## Hf3Zr2Ge3 in P63/mcm, Ti substituting for Zr, 1 in 8
r²SCAN results
density of states within about 0.4 eV of the Fermi energy: 0.477 states/eV per atom